weberite (Na<sub>2</sub>MgAlF<sub>7</sub>) by r2SCAN → electrons per atom (filled shells, Al 3p) 0.5, band centre from the valence band top (filled shells, Al 3p) -2.81 eV, electrons per atom (filled shells, F 2p) 5.8, band centre from the valence band top (filled shells, F 2p) -1.39 eV
Pb$_2$Mg$_2$NaK$_3$ (No. 6) by r2SCAN → formation energy -0.21 eV per atom
AlScSr$_2$O$_5$ (No. 46) by r2SCAN → mean Bader charge (Sr) 1.60 e, mean Bader charge (Sc) 2.07 e, mean Bader charge (Al) 2.55 e, mean Bader charge (O) -1.56 e
BeBaAsH (No. 129) by r2SCAN → bulk over shear modulus 1.55, longitudinal sound speed 4.53 km/s, transverse sound speed 2.67 km/s, mean sound speed 2.96 km/s, Debye temperature 328 K, minimum lattice thermal conductivity 0.76 W/(m K)